Calculated properties

## Sn2NbTa3O12 in P1, No. 1
AM05 results
remark: doubtful: it includes the strain energy of another functional's geometry
excess enthalpy over a mechanical mixture of C2/c Ta2SnO6 and C2/c Nb2SnO6: 0.063 meV/atom

## Ca2Au3Ga4Al in C222
HSE results
density of electronic states g(E) within roughly 0.4 eV on either side of the Fermi level: 0.347 states/eV per atom